HZO [#7], sulfur at the oxygen position (S_O), on the O site with 2 Hf + 2 Zr neighbours at a mean 2.19 Å, net spin 1 μB at charge +5 and 0 μB at charge +4, in a metastable form at charge +4 / HSE06 (remark: it has rearranged away from the named sites; one charge is never the lowest (negative U); an unsure charge correction; a lower structure may be missing; such values missed their lab check) / relaxation energy in charge state +5, from the equilibrium geometry of charge state +4: 1.56 eV / relaxation energy in charge state +4, from the equilibrium geometry of charge state +5: 2.28 eV